RbNaPbF6 (space group P312, No. 149) / r2SCAN meta-GGA / largest coupling of a shear thickness vibration: 1.1 % / largest transverse coefficient e31,f of a clamped film: 0.13 C/m² / largest harvesting figure e31,f²/ε: 0.4 GPa